DFT (PBEsol) run on SnRhIrLaP [P4/nmm], (100) slab, slab thickness = 6.2 Å finished: N(E) within ~0.2 eV of EF = 0.642 states/eV per atom
r2SCAN meta-GGA run on fluorite-type Al2Pt, Pt-site Zn (Zn_Pt), x_Zn = 12.5% finished: cell parameter a = 5.906 Å, mean dopant-site bond length (CN = 8) = 2.591 Å, volume change per atom = 0.083 %
EAM (force field) run on Pt5PdCo2Ni4 [Imm2] finished: shear modulus (VRH average) = 59.18 GPa, Young's modulus (Voigt–Reuss–Hill average) = 162.7 GPa, maximum zone-centre vibrational frequency of the computational cell = 250.8 cm⁻¹, ν (Hill average) = 0.375, speed of sound (longitudinal, polycrystalline) = 4.356 km s⁻¹, speed of sound (shear waves, polycrystal) = 1.949 km s⁻¹
DFT-LDA run on ordered In0.25Al0.75Sb [R3m] (remark: doubtful: it includes the strain energy of another functional's geometry) finished: formation enthalpy = -0.13 eV atom⁻¹